DFT results

Q: What does DFT-r2SCAN give for ZnP (P1̄)?
A: The interband ε2 at 0.5 eV is 3.5, the interband ε2 at 0.75 eV is 3.0, the interband ε2 at 1 eV is 2.6, the interband ε2 at 1.25 eV is 2.5, the interband ε2 at 1.5 eV is 3.0 and the interband ε2 at 2 eV is 5.4.

Q: What does DFT-r2SCAN give for La₂AsO₂ (I4/mmm)?
A: The interband ε2 at 3 eV is 0.66 and the interband ε2 at 5 eV is 3.5.